When orthorhombic TaNbMn (Imma) (opposite spins on successive (001) layers) is calculated with r2SCAN, the net moment is 0.00 μB/atom. When tetragonal CoAl₄Ni₂Cu (P4mm) is calculated with HSE06, the energy of formation is -0.57 eV/atom. When SrCaAsN (Cmcm) is calculated with r2SCAN, the density is 4.132 g/cm³, the mean distance to the nearest neighbour is 2.512 Å, the lattice constant a is 3.900 Å, the lattice constant b is 19.05 Å, the lattice constant c is 4.688 Å and the mean distance from the As site to its 2 nearest neighbours is 2.648 Å. When orthorhombic Au₂GaSn₂ (Cmc2₁) (uniaxial ε_[010] = +2.4%, ε⊥ = 0) is calculated with HSE12s, the computed band gap is 0.00 eV. We ran PBEsol on tetragonal AuAlTiSe₄ (I4̄) and found that its computed band gap is 0.72 eV. We ran PBEsol on tetragonal FeAlSn (I4mm) ((001) biaxial strain, ε = +1.5%) and found that its density of states within about 0.2 eV of the Fermi level is 0.201 states/eV per atom, its mean Fermi velocity is 5.732 10⁵ m/s, its spin polarisation near the Fermi level is 85.62 %, its largest spin moment on one atom is 1.189 μB, its magnetocrystalline anisotropy (positive for an easy axis) is 0.032 meV/atom and its magnetocrystalline anisotropy per volume (positive for an easy axis) is 0.330 MJ/m³. When Ca2CrO3Cl (P4/nmm) is calculated with HSE12, the mean electron mass is 1.89 m_e. We ran TASK on rhombohedral CsBiSSe (R3m) ((0001) biaxial strain, ε = +0.8%) and found that its mean electron mass is 0.28 m_e. When monoclinic Rb₂CdGeSe₄ (C2) is calculated with HSE06, the computed band gap is 1.80 eV. When La2Zr2O7 (Fd-3m) (-1.2% biaxial strain in the (111) plane) is calculated with r2SCAN, the mean electron mass is 1.08 m_e. When orthorhombic CoPdNi₃ (Imm2) (+1.2% [001] uniaxial strain) is calculated with r2SCAN, the density of states within about 0.2 eV of the Fermi level is 1.071 states/eV per atom, the spin polarisation near the Fermi level is -74.00 % and the largest spin moment on one atom is 2.026 μB. We ran HISS on orthorhombic Hf₂NbNi₄Ge₄ (Immm) and found that its volume is 14.2 Å³/atom. We ran v2-sregTM on monoclinic Sn₄HfZr₃S₁₂ (Pm) and found that its computed smallest direct gap is 1.164 eV. We ran MACE-MPA-0 (machine-learned potential) on tetragonal BaFe₂SnO₆ (P4/mmm) and found that its shear modulus (Hill average) is 36.77 GPa, its Young's modulus (Hill average) is 102.0 GPa, its elastic constant C11 is 169.3 GPa, its elastic constant C12 is 155.9 GPa, its elastic constant C13 is 113.5 GPa and its elastic constant C33 is 253.6 GPa. When tetragonal MgCu₂WN₄ (I4̄2m) (-1.5% [100] uniaxial strain) is calculated with BLYP, the density of states within about 0.2 eV of the Fermi level is 0.653 states/eV per atom. We ran HSE12s on HfNbCrN3 (C2) and found that its computed band gap is 0.00 eV. We ran PBEsol on monoclinic PtPdGeSi (Pm) (+2% [001] uniaxial strain) and found that its volume is 15.5 Å³/atom. When rock-salt yttrium monoselenide (Fm3̄m) is calculated with GW (G₀W₀@PBE), the computed band gap is 0.00 eV. When it is measured, the band gap is 0 eV (a metal, no gap). When orthorhombic TaW₂Pb (Ama2) is calculated with N12, the volume is 17.6 Å³/atom. When Co2AgAl4 (R-3m) (spins alternating (11-20) planes) is calculated with r2SCAN, the density of states within about 0.4 eV of the Fermi level is 0.426 states/eV per atom and the largest spin moment on one atom is 0.908 μB. We ran EAM (force field) on Ti5TaPt6 (Cmmm) (remark: without LO-TO splitting) and found that its top optical phonon is 250 cm-1. When cubic Sr₂YFeO₆ (Fm3̄m) is calculated with MACE-MPA-0+D3(BJ) (machine-learned potential) (remark: without LO-TO splitting), the top optical phonon is 665 cm-1. When orthorhombic tin(IV) nitride (Pnma) is calculated with PBEsol (remark: doubtful), the energy of formation is 0.23 eV/atom. We ran PBEsol on Na2N2F (C2/m) and found that its density of states within about 0.2 eV of the Fermi level is 0.353 states/eV per atom. We ran rev-vdW-DF2 on trigonal NbWSe₂Te₂ (P3m1) (+1% (0001) biaxial strain, out-of-plane dimension fixed) (remark: doubtful: the average over energy may be far from the value at the Fermi level itself, and can even change the other way) and found that its density of states within about 0.4 eV of the Fermi level is 0.481 states/eV per atom. We ran MS2 on rhombohedral Nb₃V₃RhGa (R3) and found that its density of states within about 0.2 eV of the Fermi level is 1.079 states/eV per atom. We ran HISS+SOC on tetragonal K₂Al₃ (I4/mmm) and found that its computed smallest direct gap is 0.947 eV. We ran r2SCAN on cubic PtAg₃ (Pm3̄m) (at 12 GPa) and found that its lattice constant a is 3.960 Å, its density is 13.87 g/cm³, its mean distance to the nearest neighbour is 2.800 Å, its shortest distance from Pt to its first shell of neighbours is 2.800 Å, its longest distance from Pt to its first shell of neighbours is 2.800 Å and its change in volume is -6.891 %. When cubic MoMnFeAl (F4̄3m) is calculated with TM, the energy of formation is -0.22 eV/atom. We ran HSE06 on monoclinic Li₅BiO₅ (C2/m) and found that its computed band gap is 3.19 eV. We ran evGW@r2SCAN on triclinic C₁₄H₁₆Cl₂N₂O₆ (P1̄) (at 1.5 GPa) and found that its computed smallest direct gap is 4.571 eV. We ran PBEsol on CrB-type niobium monoboride ((010) biaxial strain, ε = +3%) and found that its reflectance at 589 nm is 52.26 %, its refractive index at 589 nm is 3.214, its extinction coefficient at 589 nm is 3.028, its refractive index at 193 nm is 1.867 and its extinction coefficient at 193 nm is 2.453.